DFT results

Crystal; Symmetry; measured; Theory; Result
Li4BO2I3; Cm; -; DFT-PBE; calculated band-gap energy 4.07 eV
rhombohedral nickel carbide; -; Ni3C (trigonal, R-3c): density 7.957 g/cm³; DFT (r2SCAN); "mass density 8.15 g/cm3; formation energy with respect to competing phases 76 meV/atom; E_coh 5.32 eV atom⁻¹; D(EF) 0.67 per eV per atom"